compound & space group & system & method & remark & result \\
\hline
zinc-blende Si0.5Ge0.5 & - & Si-site Ni, chemically ordered alloy, most stable configuration at every charge state & DD-r²SCAN & the same atoms are lower as another defect; the spin is unsure; not checked against measurements & E(+1/0) - E_VBM 0.08 eV; shift per unit pressure of the (+1/0) defect level measured from the valence band edge, E_T − E_V 2 meV/GPa; pressure dependence of the (+1/0) level depth below E_C, d(E_C − E_T)/dP -18 meV/GPa \\
α-quartz SiO2 & P3_221, No. 154 & Mg-Ga pair (Mg_Si–Ga_Si), lowest-energy structure taken separately for each charge & DD-r²SCAN & depends on the cell's size; not checked against measurements & shift per unit pressure of the (0/-1) defect level measured from the valence band edge, E_T − E_V 139 meV/GPa; pressure dependence of the (0/-1) level depth below E_C, d(E_C − E_T)/dP -10 meV/GPa \\
Ta2N & P-31m, No. 162 & interstitial He (He_i) diffusion, highest-energy TS for 3D migration, He coordination: 4 Ta + 3 N & DFT (r2SCAN) & rough, from a coarse k-mesh & Ω_rel 5.9 Å^3 \\
Pca2₁ ZrO2 with 6.25% Ba on cation sites, compensated by vacancies on 3.12% of O sites & - & (111) film with ε_xx = ε_yy = 0% in the film plane, one Zr30Ba2O62 SQS supercell, homogeneous reversal via space group Pbcm, O atoms traversing the cation planes & r²SCAN+rVV10 & - & transition-state volume per cation 34.09 Å^3; calculated electronic band gap (at the transition state) 3.86 eV \\
non-crystalline Y2Si2O7 & - & one He atom & PBE0-D3(BJ) on r²SCAN+rVV10 geometries & not checked against measurements; a learned potential made the glass & median E_a for permeation (highest transition state on the easiest route through the glass vs. the free gas, n = 5 cells) 1.11 eV; migration barrier from the lowest-energy site to the highest saddle point on the most favorable path through the glass, median across 5 simulation cells 1.07 eV \\
added La atom in a-Nb2O5 & - & ε_F = E_g/2, referenced to the VBM & DD-PBE0 on r²SCAN geometries & not checked against measurements; a learned potential made the glass & thermodynamically stable charge state 3 e \\
amorphous Ga-Zn-O with Ga:Zn = 1:2 & - & O atom (bonded to 1 Ga and 2 Zn at 1.82 to 1.94 Å), pristine structure from quench run 6 & LAK on r²SCAN geometries & such values missed their lab check; a learned potential made the glass & NQCC C_Q for ¹⁷O 4.35 MHz \\
shorted capacitor of polar (Pca21) Hf0.5Zr0.5O2 (001) on Ti-ended TiN(111) and under Ir(111) & - & 8 cation planes thick, ordered alloy, rock-salt TiN and fcc Ir strained to fit the film, abrupt single-domain model, polarization counted from cubic fluorite & LDA on r²SCAN+rVV10 geometries & not checked against measurements; the top electrode is strained by up to 6.9%; such voltages were far off in lab checks, mostly with the wrong sign & V_built-in (top-electrode minus bottom-electrode electron barrier, zero electric displacement) 1.46 V \\
amorphous In-Zn-O with In:Zn = 5:1 & - & O atom (bonded to 3 In and 1 Zn; 3.46 Å from the defect) at interstitial H (charge -1; as a hydroxyl; nearest metals In at 2.6 Å, In at 2.8 Å, In at 2.8 Å, In at 2.8 Å and In at 2.8 Å) & DFT (r2SCAN) & not checked against measurements; a learned potential made the glass; it may ionize in a larger cell; metals trap two of the electrons, and in HSE06 such forms are almost never as stable as charge +1; includes a lasting rearrangement of the glass; without the cell's charged background, about 0.2 eV higher per unit of positive charge; with the core hole its sign may differ & ΔE_B(O 1s, initial state) with respect to the pristine-film O average -0.27 eV; O 1s BE shift (initial state only, same atom, defective minus pristine) -0.03 eV \\
ZrSiO4 & I4_1/amd, No. 141 & vacancy-vacancy pair (V_O–V_O), charge -3, spin 1/2, about C1 symmetry, nucleus: O with 1 Si at 1.61 Å and 2 Zr at 2.18 to 2.42 Å, 3.73 Å from the atom with the most spin & r²SCAN on HSE06 geometries & - & ∫(ρ↑ − ρ↓) dV over the atom's Voronoi cell 0.019 electrons \\
the aqueous conversion of [Sc(SO4)2(H2O)4]⁻ (pentagonal bipyramidal, singlet, ligand bound by 3 sulfuryl O) to [Sc(SO4)2(H2O)3]⁻ (pentagonal bipyramidal, singlet, ligand bound by 4 sulfuryl O) & - & balanced by liquid water; ligand, in any protonation state: sulfate & PBE0-D3(BJ)/SMD//B3LYP-D4 with no outer waters & not checked against measurements & standard Gibbs energy change at 25 °C -6.5 kJ mol⁻¹ \\
reactant complex of the gas-phase protolysis Ti(CH3CH(CH3)O)4 + HCOOH → Ti(CH3CH(CH3)O)3(HCOO) + CH3CH(CH3)OH & - & multiplicity = 1 & PW6B95-D3(BJ)//ωB97X-D3(BJ) & not checked against measurements & H_rel (298 K, separated reactants as zero) -57.3 kJ mol⁻¹ \\
amorphous In-Ga-Zn-O (In:Ga:Zn = 1:3:6) & - & O atom (neighbours Ga at 1.87 Å (which has 5 O), Zn at 1.87 Å (4 O), Zn at 2.00 Å (5 O); 3.89 Å from the defect) at an O vacancy holding one H (charge -1; as H on metal; the missing O was bonded to 1 In, 1 Ga and 2 Zn; nearest metals Zn at 1.5 Å, Ga at 1.7 Å, Zn at 2.0 Å, In at 2.6 Å and Ga at 3.5 Å) & LAK ΔSCF on r²SCAN geometries & not checked against measurements; a learned potential made the glass; metals trap two of the electrons, and in HSE06 such forms are almost never as stable as charge +1; without the cell's charged background, about 0.2 eV higher per unit of positive charge & ΔBE(O 1s) relative to the O mean in the defect-free film -0.35 eV \\
beta-Ga2O3 & - & vacancy-S pair (V_O–S_O), first O site 3-coordinate by Ga, mean 1.91 Å, second O site 3-coordinate by Ga, mean 1.91 Å, spin-only moments 1 μB (charge +1) and 0 μB (charge 0), charge 0 in a higher-lying local minimum & DD-r²SCAN & one charge is never the lowest (negative U); such values missed their lab check & E_em for electron capture at q = +1 (vertical, if radiative) 0.41 eV; vertical photoionisation energy for electron release from charge state 0 3.61 eV \\
unsupported (100) nanosheet comprising 6 cationic layers of orthorhombic Pca21-HfO2 & - & c as the polar axis, adsorbate-free 1×2 supercell of area 51 Å² containing 2 Dy_Hf and 1 V_O, dopants in the first cation layer from the surface & LDA on r²SCAN+rVV10 geometries & the same calculation in r2SCAN+rVV10 missed its lab check; the doped film is only metastable; the doped film is only metastable with the dopants in the middle; includes a rearrangement of a face with the dopants in the middle & Dy segregation energy from the middle of the slab, negative values favourable -0.641 eV per Dy \\
Nb_Ir defect 4.4 Å beneath the Al/Ir-terminated (110) surface of IrAl & - & - & rev-vdW-DF2 & this method missed its lab check on pure metals & Nb-for-Ir substitution energy vs. solid niobium and iridium 2.65 eV \\